DFT results

hexagonal La2O3, missing oxygen atom (VO), O site with La coordination number 6 and average bond distance 2.73 Å, supercell moment 0 μB for charge +2, 1 μB for charge +1, metastable atomic arrangement for charge +2 by r2SCAN (remark: the host also self-traps holes; such energies were too low in their lab check) => vertical emission energy for radiative hole capture at charge state +1 1.58 eV, E_opt (vertical), hole photoionization to the valence band from charge +2 3.32 eV
Si(100)-(2×1) with Cl-saturated dimers (1 Cl on each dimer Si), one impact of a neutral 35 eV Ar atom, incident along the normal, on a line that passes 1.91 Å from Si 1.2 Å below the top and 0.14 Å from Si 2.5 Å below the top, slab at 0 K, depths below the host's highest atom, negative above it by r2SCAN molecular dynamics (remark: one trajectory, not a mean) => E_kin of the projectile at 1 fs 35.04 eV, E_kin of the projectile at 6 fs 34.95 eV, E_kin of the projectile at 11 fs 34.62 eV, E_kin of the projectile at 16.1 fs 33.89 eV, E_kin of the projectile at 21.2 fs 33.41 eV, E_kin of the projectile at 26.3 fs 33.69 eV